DFT results

Q: What does r2SCAN+U give for TlMgPuBr6 (P-31c)?
A: The energy above the convex hull is 31 meV/atom and the calculated density is 4.87 g/cm^3.

Task: estimate the r²SCAN result for HfRuIrZn (Pmmm).
Answer: elastic stiffness C11 268 GPa, elastic stiffness C12 176 GPa, elastic stiffness C13 217 GPa, elastic stiffness C22 307 GPa, elastic stiffness C23 140 GPa and elastic stiffness C33 305 GPa

Task: estimate the r²SCAN result for CrNi2Rh (P4/mmm).
Answer: absolute value of the nuclear quadrupole coupling constant of nickel 7.44 MHz, highest Ni NQR frequency 3.84 MHz, rhodium electric field gradient (V_zz) -4.21 ×10²¹ V/m² and rhodium electric field gradient (EFG) asymmetry parameter 0.00

Q: What does r2SCAN+rVV10 give for monoclinic Cs2KYCl6 (P21/c)?
A: The energy above the convex hull is 2 meV/atom, the cohesive energy is 4.02 eV atom⁻¹ and the calculated density is 2.99 g/cm^3.

Q: What does r²SCAN give for Fe3VSe4 (P-4)?
A: The theoretical lowest direct bandgap is 0.87 eV.

Q: What does HSE06 give for PtSe (P42/mmc)?
A: The theoretical E_g is 0.9 eV.

Task: estimate the r²SCAN result for KSrReH9 (Pnma).
Answer: interband contribution to ε_2 at 3 eV 1.5 and interband contribution to ε_2 at 5 eV 0.31

Task: estimate the r²SCAN result for monoclinic Ag2Au2Zn3 (C2/m).
Answer: L* 90, a* (CIELAB colour) 0.00, CIELAB b* 2 and CIELAB chroma C* 2

Task: estimate the r²SCAN result for tetragonal Pd7InGa2 (I4/mmm).
Answer: unscreened Drude ħω_p 4.54 eV, unscreened plasma energy (minimum over polarisation directions) 4.14 eV, Q_LSP (−ε′/ε″) at 633 nm 0.33, α_s (opaque sample) 36 %, visible transmittance T_vis at a film thickness of 10 nm 25 % and energy width ΔE of the hyperbolic window 0.00 eV

Q: What does r²SCAN give for orthorhombic Nb5Ag (Cmmm)?
A: The Nb 4d PDOS at E_F (states/eV/Nb atom) is 0.89 and the Ag 4d PDOS at E_F (states/eV/Ag atom) is 0.14.

Task: estimate the r²SCAN result for La5Rh15B4 (P4/mmm).
Answer: B 2p electron count per atom (filled states) 2.4 and occupied B 2p band centre relative to E_F -4.15 eV

Task: estimate the r²SCAN result for Cs3KTc2O8 (C2/m).
Answer: E_VBM − E_VBM(opposite spin) 3.39 eV and width of the fully spin-polarized energy window above the CBM 0.40 eV